Simulation summary

PET-MAD-S 1.6 (machine-learned potential) predicts that In6P3BiSb2 (P3m1) (remark: without LO-TO splitting) has a highest phonon wavenumber at q = 0 (without LO–TO splitting) of 312 1/cm.

SevenNet-0 (machine-learned potential) predicts that Ag2CoGeSe4 (Pmn21) (remark: not the ground state; without LO-TO splitting) has a highest phonon wavenumber at q = 0 (without LO–TO splitting) of 219 1/cm.

PET-OMat-S (machine-learned potential) predicts that Rh2Pt3 (No. 166) (remark: without LO-TO splitting) has a highest phonon wavenumber at q = 0 (without LO–TO splitting) of 229 1/cm.

PET-OMat-S (machine-learned potential) gives CaAuZn2Ge (No. 107) (remark: without LO-TO splitting) a highest phonon wavenumber at q = 0 (without LO–TO splitting) of 200 1/cm.

PET-MAD-S 1.6 (machine-learned potential) gives Sn2Ge11Si (No. 160) (remark: without LO-TO splitting) a highest phonon wavenumber at q = 0 (without LO–TO splitting) of 382 1/cm.

hybrid DFT (HSE06) gives Cu2HfP2 (P-3m1) (-1.5% biaxial strain in the (0001) plane) (remark: without LO-TO splitting) a highest phonon wavenumber at q = 0 (without LO–TO splitting) of 356 1/cm.

hybrid DFT (HSE06) predicts that Ca2Ir4InSi3 (No. 115) (remark: without LO-TO splitting) has a highest phonon wavenumber at q = 0 (without LO–TO splitting) of 466 1/cm.

DFT (PBEsol) predicts that Ba2ZrSnO6 (No. 123) (remark: without LO-TO splitting) has a highest phonon wavenumber at q = 0 (without LO–TO splitting) of 714 1/cm.

DFT (PBEsol) gives Ca2CdO2I2 (No. 12) (remark: without LO-TO splitting) a highest phonon wavenumber at q = 0 (without LO–TO splitting) of 510 1/cm.

DFT (PBEsol) predicts that half-Heusler ZrPtPb (remark: without LO-TO splitting) has a highest phonon wavenumber at q = 0 (without LO–TO splitting) of 175 1/cm.

GFN1-xTB (tight binding) predicts that an ultrathin sheet of WS2 (tungsten(IV) sulfide) (+1% biaxial strain in its plane) (remark: without LO-TO splitting) has a highest phonon wavenumber at q = 0 (without LO–TO splitting) of 443 1/cm.

DFT (PBEsol) predicts that Hf3ZnO (No. 63) (remark: without LO-TO splitting) has a highest phonon wavenumber at q = 0 (without LO–TO splitting) of 452 1/cm.

hybrid DFT (HSE06) gives Rh5Cu3 (No. 65) (remark: without LO-TO splitting) a highest phonon wavenumber at q = 0 (without LO–TO splitting) of 238 1/cm.

PET-OMAD-S (machine-learned potential) gives Zn2InSn2 (I4/mmm) (remark: without LO-TO splitting) a highest phonon wavenumber at q = 0 (without LO–TO splitting) of 169 1/cm.

SevenNet-0 (machine-learned potential) gives AlAu7 (No. 10) (remark: without LO-TO splitting) a highest phonon wavenumber at q = 0 (without LO–TO splitting) of 143 1/cm.

DFT (r2SCAN) predicts that FeCo3Ni3 (No. 176) (remark: without LO-TO splitting) has a highest phonon wavenumber at q = 0 (without LO–TO splitting) of 296 1/cm.